formula; symmetry; system; theory; remark; substitution energy [eV]
γ-indium monoselenide; -; Y replacing In (Y_In) (site 1 of 2), 1-in-14 replacement; LDA; doubtful: it includes the strain energy of another functional's geometry; -1.64
monoclinic Sc2AlSi2; C2/m, #12; Sb replacing Si (Sb_Si), 1-in-12 replacement; r2SCAN+rVV10+SOC; doubtful: it includes the strain energy of another functional's geometry; 0.65
monoclinic hafnium disilicide; C2/c, #15; Pb replacing Si (Pb_Si) (next to 6 Hf and 2 Si), 1-in-20 replacement; PBEsol; -; 2.53
hexagonal tungsten carbide; P-6m2, #187; Re replacing W (Re_W), 1-in-18 replacement; OFR2; doubtful: it includes the strain energy of another functional's geometry; 0.21